DFT results

[rev-vdW-DF2] Ge2SbGaTe5 (space group P3m1), -0.5% biaxial strain in the (0001) plane: average volume per atom = 28.2 Å³/atom